First-principles data

compound & symmetry & system & functional & remark & result \\
\hline
gaseous Mn(allyl)2 & - & - & ωB97M(2)//PBE0-D3(BJ) & a ground state's spin is unsure & energy of the sextet relative to the quartet 44.1 kJ/mol \\
C/NiAl(100) (CsCl type, Al termination, 1 adatom/cell) & - & 131 Å² surface cell & LAK + Boltzmann transport & the same calculation in r2SCAN missed its lab check on pure metals & diffuse scattering fraction 1 - p (0 for specular scattering) 0.440; (ρ − ρ_bulk)·d per surface of a thick film 4.97 μΩ cm nm; effective diffuse-scattering area per defect 54.9 Å²; resistivity-thickness product increment from surface defects, per unit areal density (1 nm⁻²), referenced to the clean surface 6.20 μΩ cm nm \\
wurtzite GaN & P63mc & B on Ga's site next to a vacancy of Ga, net spin 2 μB at charge -1 and 1 μB at charge -2 & HSE & such values missed their lab check & full width at half maximum of the emission band at 0 K for electron capture at charge -1 0.40 eV; emission bandwidth at 0 K for hole capture by a center of charge -2 0.35 eV \\
Si (elemental silicon) & - & Ca_i, net spin 1 μB at charge +1 and 2 μB at charge 0 & HISS & the spin is unsure; depends on the cell's size; such values missed their lab check & ΔE_rel at q = +1, initial geometry q = 0 0.02 eV; mean number of phonons emitted (Huang–Rhys factor) on relaxing in charge state +1 from the charge 0 geometry 0.61; energy of the effective phonon mode at charge +1, 1D configuration coordinate for the +1/0 transition 30 meV; ΔE_rel at q = 0, initial geometry q = +1 0.01 eV; mean number of phonons emitted (Huang–Rhys factor) on relaxing in charge state 0 from the charge +1 geometry 0.53; energy of the effective phonon mode at charge 0, 1D configuration coordinate for the +1/0 transition 27 meV \\
rutile TiO2 with 4 Ga for Ti and 2 O vacancies in 8 formula units & - & lowest arrangement found, stress-free, space group P1, the ideal rutile cell's axes a ≤ b, single domain at 0 K and fixed strain & GGA-PBEsol & the same calculation in r2SCAN+rVV10 missed its lab check; the rutile cell is probably only metastable; undoped rutile TiO2 comes out much too soft & large-signal permittivity along a over ±1 MV/cm 32.3; dielectric polarisation induced along a by a 1 MV cm⁻¹ field in the lower-permittivity sense 2.67 μC/cm2; energy storage density at 1 MV/cm along the a axis, in the stiffer sense 1.32 J/cm³; change in a-axis polarization from 0 to 1 MV/cm for the field polarity with the larger response 2.87 μC/cm2; a-axis stored energy density U at 1 MV/cm for the softer polarity 1.46 J/cm³ \\
gaseous AsH2(OH) & - & name: hydroxyarsine & ωB97M-V//ωB97X-D3(BJ) & - & cation energy change on optimisation from the neutral molecule's geometry -1.02 eV \\
m-phase HfO2 with P21/c symmetry & - & clamped to the polar phase's (001) plane at 0% biaxial strain, in its own lowest orientation & r²SCAN & not checked against measurements & calculated band gap 4.6 eV \\
a free-standing (111) film of 5 cation layers cut from monoclinic (P21/c) ZrO2 & - & at -1.5% biaxial strain, bare & r²SCAN+rVV10 & not checked against measurements & in-plane stress along the 7.22 Å cell edge in the bulk crystal at the same strain (tensile positive) -5.99 GPa; σyy of the identically strained bulk (in-plane y ⊥ 7.22 Å lattice vector, tensile > 0) -3.68 GPa; in-plane shear stress along the 7.22 Å cell axis (absolute value, bulk reference at the same strain) 1.04 GPa; surface stress along the 7.22 Å cell edge (tensile positive) 4.61 N/m; surface stress f⊥ (perpendicular to the 7.22 Å cell edge, positive for tension) 1.32 N/m; surface shear stress magnitude along the 7.22 Å cell vector 1.70 N/m \\
rs-AlN with 8.33 cation% Dy & - & stress-free, one quasi-random Al44Dy4N48 cell & r²SCAN & not checked against measurements & unit-cell dimension a 4.142 Å \\
single gas-phase pair of neutral Zr and Os atoms & - & lowest electronic state found & scalar-relativistic r²SCAN & - & E(next) − E(lowest) for the electron configurations found at R = 0.8 Å 0.21 eV; E(next) − E(lowest) for the electron configurations found at R = 0.9 Å 0.65 eV; E(next) − E(lowest) for the electron configurations found at R = 1 Å 0.81 eV; E(next) − E(lowest) for the electron configurations found at R = 1.1 Å 0.80 eV; E(next) − E(lowest) for the electron configurations found at R = 1.2 Å 0.74 eV; E(next) − E(lowest) for the electron configurations found at R = 1.3 Å 0.70 eV \\
gas-phase reaction AlEt2Cl + H2O → AlEtCl(OH) + C2H6 & - & - & transition-state theory on ωB97M(2)//PBE0-D3(BJ) & not checked against measurements; the reactants first form a complex; the barrier from the reactants' complex may be much higher & log10(k′/s⁻¹), with k′ the pseudo-first-order rate constant at 100 Pa co-reactant and 200 °C 3.0; log10(k′/s⁻¹), with k′ the pseudo-first-order rate constant at 100 Pa co-reactant and 300 °C 2.9; log10(k′/s⁻¹), with k′ the pseudo-first-order rate constant at 100 Pa co-reactant and 400 °C 2.8 \\
H-atom loss on electron ionization of gaseous BH3(AsH3) (products: BH2(AsH3)⁺ + H + 2 e⁻) & - & - & B2GP-PLYP-D3(BJ)//ωB97X-D3(BJ) & not checked against measurements & thermochemical threshold Eth(0 K) 10.41 eV \\
single gas-phase pair of neutral Ba and Bi atoms & - & lowest electronic state found, head-on collision, by centre-of-mass energy & scalar-relativistic r²SCAN & not checked against measurements; lacks spin-orbit coupling, which matters here & minimum internuclear distance at a collision energy of 1 eV 2.362 Å; minimum internuclear distance at a collision energy of 3 eV 2.232 Å; minimum internuclear distance at a collision energy of 10 eV 1.994 Å; minimum internuclear distance at a collision energy of 30 eV 1.704 Å; minimum internuclear distance at a collision energy of 100 eV 1.362 Å \\
rutile SnO2 & P42/mnm & Al on Sn's site, charge +1, spin 1, about C1 symmetry, nucleus: Sn with 6 O at 2.02 to 2.24 Å, 2.24 Å from the atom with the most spin & PBEsol on HSE06 geometries & not a gapped ground state in this method; the isotropic part lacks core polarization & Fermi contact term of the ¹¹⁹Sn hyperfine interaction 69.8 MHz; anisotropic ¹¹⁹Sn hyperfine coupling constant b (A∥ = a + 2b) 2.15 MHz \\
(2×1)-O/W(110) with 1/2 ML of O at 3-fold sites & - & tetrakis(dimethylamido)hafnium adsorbed, 1.13 nm² cell & RPBE//r²SCAN+rVV10 & not checked against measurements; the adsorbed molecule has a nearly broken bond & adsorption energy of the intact molecule, negative when bound 0.96 eV \\
Nb(CH3)3Cl adsorbed on the Si-terminated NbSi2(10-12) surface & - & - & optB88-vdW//rev-vdW-DF2 & the same calculation in rev-vdW-DF2 missed its lab check; some starts fell apart, so it may be short-lived & E_f (vs. Nb(s), CH4(g), HCl(g), H2(g)) 0.45 eV \\
4H-SiC & P63mc & Ca on C's site, 4H polytype, hexagonal (h) C site, charge -1, 1 unpaired electron, Ca relaxed off the site & r²SCAN & rough, as an atom is too loosely held to be harmonic; its structure depends on the supercell's size & Ca self-force constant along the softest principal axis 4.9 eV/Å²; on-site force constant of Ca along the intermediate principal axis 17.6 eV/Å²; on-site force constant of Ca along the stiffest direction 19.9 eV/Å² \\
the gas-phase dissociation SiCl(OH)2 → Si(OH)2 + Cl & - & - & r²SCAN-D4//ωB97X-D3(BJ) & not checked against measurements & bond dissociation energy at 0 K 3.05 eV \\
dissociation of CH3CH2CH2CH3* into CH3CH2CH2CH2* and H* on Si-terminated hexagonal MoSi2(10-11) & - & - & r²SCAN+rVV10//rev-vdW-DF2 & the same calculation in rev-vdW-DF2 missed its lab check & energy barrier for the surface reaction from the adsorbed initial state 1.47 eV; apparent activation barrier, referenced to the gas-phase reactant 1.08 eV \\
electron-induced loss of a singly charged bromine cation from gas-phase CFBrI2 leaving neutral CFI2 and 2 free electrons & - & - & PBE0-D3(BJ)//ωB97X-D3(BJ) & - & thermochemical threshold Eth(0 K) 14.12 eV \\
elementary step CH3CNHCH3* → CH3CNHCH2* + H* on the Ni-terminated (100) surface of δ-Ni2Si (axes b < a < c) & - & - & RPBE//rev-vdW-DF2 & not checked against measurements & reaction energy relative to isolated adsorbed species, without coadsorbate interactions 0.30 eV \\
amorphous InGaZnO4 & - & O atom (bonded to 1 In, 1 Ga and 2 Zn; 2.34 Å from the defect) at interstitial H (charge -1; as H on metal; nearest metals Zn at 1.6 Å, Zn at 1.8 Å, Ga at 2.6 Å, Zn at 2.7 Å and In at 3.2 Å) & r²SCAN & not checked against measurements; a learned potential made the glass; usually not the lowest form at this charge; without the cell's charged background, about 0.2 eV higher per unit of positive charge; with the core hole its sign may differ & O 1s XPS binding energy shift (initial-state approximation) referenced to the mean of all O sites in the defect-free film -0.04 eV; initial-state O 1s core-level binding energy shift relative to the same atom in the defect-free structure -0.20 eV \\
CH2C* → CH2* + C* on Al-terminated γ-TiAl(110) & - & - & rev-vdW-DF2 & this method missed its lab check & energy barrier for the surface reaction from the adsorbed initial state 1.35 eV \\
1L SnS2 on 1L GaS in parallel orientation with AbbA BcA registry & - & sites lettered from the bottom, anions in capitals, strained to a common lattice & optB86b-vdW & not checked against measurements & potential step (top vacuum minus bottom vacuum) -58.5 mV; interlayer shear phonon frequency with the layers treated as rigid 17.0 cm-1; rigid-layer breathing mode frequency 31.9 cm-1 \\